Computed values

According to r2SCAN+SOC, SrY2Al9 [R-3m] has a DOS near EF (about ±0.4 eV) of 0.416 states/eV per atom.